La3Au3Sb4 (100) in No. 220, top layer half a layer of La2Au2, then 2 Sb
functional: r²SCAN+rVV10
vacuum work function: 4.12 eV

A15 V3Au (100) in No. 223, top layer V, then V2Au
functional: DFT-r2SCAN
vacuum work function: 3.92 eV

MgHfRhIn (101) in No. 99, top layer Mg, then Rh
functional: DFT-r2SCAN
vacuum work function: 3.71 eV

La3Os2O10 (111) in No. 12, top layer half a layer of O, then O, O, La, OsO, O and O
functional: DFT-r2SCAN
vacuum work function: 5.10 eV

D024 ZrPt3 (10-11) in No. 194, top layer ZrPt, then ZrPt3
functional: DFT-r2SCAN
vacuum work function: 4.60 eV

Sc2Fe3Si5 (110) in No. 128, top layer Sc, then Si
functional: DFT-r2SCAN
vacuum work function: 3.76 eV

ordered Y3SiTe0.5Se1.5 (11-2) in No. 12, top layer Y6Si2TeSe3, then Y6Si2TeSe3
functional: r²SCAN+rVV10
vacuum work function: 3.16 eV

ZrRuRhAl (111) in No. 216, top layer Zr, then Ru
functional: DFT-r2SCAN
vacuum work function: 2.78 eV

B27-titanium monoboride (100), top layer Ti, then B
functional: DFT-r2SCAN
vacuum work function: 2.80 eV

copper disulfide (CuS2) in No. 205, (110) face, top layer S, then Cu2S2
functional: DFT-r2SCAN
vacuum work function: 5.42 eV

ErPdTl in P-62m, (11-21) surface, ending in Pd over Tl
functional: DFT-r2SCAN
vacuum work function: 4.06 eV

Pt2CuAl (100) in No. 123, top layer PtAl, then PtCu
functional: DFT-r2SCAN
vacuum work function: 4.94 eV

Hf2Pd in I4/mmm, (001) surface, ending in half a plane of Pd over Hf
functional: DFT-r2SCAN
vacuum work function: 4.37 eV

Ti6ZnBi (111) in No. 200, top layer 3 Ti, then Bi
functional: DFT-r2SCAN
vacuum work function: 3.57 eV

Ca5Bi3O12 (10-10) in No. 189, top layer O, then O and CaBi
functional: DFT-r2SCAN
vacuum work function: 5.01 eV

LiMgAuSn (100) in No. 216, top layer half a layer of MgSn, then LiAu
functional: DFT-r2SCAN
vacuum work function: 3.85 eV

TaPtAl (100) in No. 216, top layer TaAl, then Pt
functional: DFT-r2SCAN
vacuum work function: 4.16 eV

Sc8As4S3 in C2/m, (110) surface, ending in 3 Sc (out of 4 Sc) over As2S2
functional: DFT-r2SCAN
vacuum work function: 3.00 eV

Mo3NiB3 (100) in No. 63, top layer Mo3NiB3, then Mo3NiB3
functional: DFT-r2SCAN
vacuum work function: 4.35 eV

Sr8Fe3N8 (001) in No. 12, top layer Fe, then Sr
functional: DFT-r2SCAN
vacuum work function: 2.49 eV

Ru5Pt in P-62m, (10-11) surface, ending in Ru over Pt
functional: DFT-r2SCAN
vacuum work function: 4.66 eV

Zr5Al3C (10-11) in No. 193, top layer half a layer of ZrAl, then ZrAl and ZrAl
functional: DFT-r2SCAN
vacuum work function: 3.65 eV

Hf3Ga2Sb (100) in No. 57, top layer Sb, then Hf
functional: DFT-r2SCAN
vacuum work function: 4.07 eV

Ir2B3 (0001) in No. 194, top layer Ir, then B
functional: DFT-r2SCAN
vacuum work function: 4.08 eV